Calculated properties

- NaAgAl2S4 in I-4, (001) biaxial strain, ε = -2%: CHGNet 0.3.0 (machine-learned potential) ΔE vs. the undeformed cell 1.244 meV/atom, average in-plane normal stress (+ tensile, − compressive) -0.477 GPa
- MgGeP2O8 in C2/m, uniaxially strained by +1% along [001]: LDA ΔE vs. the undeformed cell 0.378 meV/atom, uniaxial stress σ (positive in tension) 1.182 GPa
- GaBNAs in P-6m2, -1% biaxial strain in the (0001) plane: rev-vdW-DF2 ΔE vs. the undeformed cell 5.606 meV/atom, average in-plane normal stress (+ tensile, − compressive) -5.282 GPa
- Tl2H2I3Br in Fmm2, (001) biaxial strain, ε = -1%: SCAN+rVV10 ΔE vs. the undeformed cell 0.814 meV/atom, average in-plane normal stress (+ tensile, − compressive) -0.353 GPa
- AgCuIn2Te4 in I-42m, (001) biaxial strain, ε = +1%: r²SCAN ΔE vs. the undeformed cell 0.986 meV/atom, average in-plane normal stress (+ tensile, − compressive) 0.487 GPa
- SrMg2Sn2 in I4/mmm, uniaxially strained by +2.4% along [110]: MACE-MPA-0 (machine-learned potential) ΔE vs. the undeformed cell 2.261 meV/atom, uniaxial stress σ (positive in tension) 1.026 GPa
- zinc-blende BeSe in F-43m, +0.8% biaxial strain in the (110) plane: GFN1-xTB (tight binding) ΔE vs. the undeformed cell 1.441 meV/atom, average in-plane normal stress (+ tensile, − compressive) 1.677 GPa
- AlB2PAs2 in Imm2, uniaxially strained by -1% along [010]: r²SCAN ΔE vs. the undeformed cell 1.180 meV/atom, uniaxial stress σ (positive in tension) -2.357 GPa